Simulation summary

We ran rMS-RPBEl on a neutral V_Zr center (12-fold site) in Ni₂Zr₃Si₄ (C2/m) (27-atom cell, from the pure elements) (remark: doubtful: it includes the strain energy of another functional's geometry) and found that its E_form is 4.16 eV.

We ran DFT (PBEsol) on Fe₄Mn (I4/mmm) and found that its formation energy from the elements is 0.03 eV per atom.

We ran vdW-DF-C09 on a neutral V_S center (next to 1 Cd, 1 Mg and 2 Zn) in Zn₄CdMgS₆ (R3) (48-atom cell, from the pure elements) (remark: doubtful: it includes the strain energy of another functional's geometry) and found that its E_form is 3.24 eV.

When the (101̄0) surface of NiZrGe (P6₃mc) (3.5 Å film) is calculated with DFT (r2SCAN), the vacuum work function is 4.61 eV.

We ran DFT (r2SCAN) on the (110) surface of HfZr4Zn (P4/mmm) (8.9 Å film) and found that its vacuum work function is 3.96 eV.

We ran DFT (r2SCAN) on a neutral Hᵢ center in MnLi₂TeO₆ (C2) (30-atom cell) and found that its total spin moment ms of the cell is 10 μB and its largest on-site spin moment is 3.386 μB.

When a neutral V_S center (site 7 of 9) in W₃Ta₂S₉Se (R3m) (45-atom cell) is calculated with hybrid DFT (HSE06), the density of states N(E) averaged over approximately EF ± 0.4 eV is 0.177 states/eV per atom.

We ran DFT (PBEsol) on Rh₃IrP₈ (P1) and found that its formation energy from the elements is -0.75 eV per atom.

When La2In2Zn2TeSe5 (Pm) is calculated with DFT (PBEsol), the bulk modulus is 25 GPa.

When the (100) surface of Al₂NiY (Cmmm) (4.2 Å film) is calculated with hybrid DFT (HSE06) (remark: doubtful: it includes the strain energy of another functional's geometry), the specific surface energy is 1.55 J/m2.

We ran DFT (PBEsol) on a Ru_Rh center in Rh₃Cr (Pm3̄m) (1 in 24) (remark: doubtful) and found that its total spin moment ms of the cell is 9.348 μB.

We ran hybrid DFT (HSE06) on VB (vanadium monoboride) (Pnma) and found that its calculated bandgap energy is 0.00 eV. Experimentally, VB (Cmcm) has a band gap of 0 eV (metallic, no gap).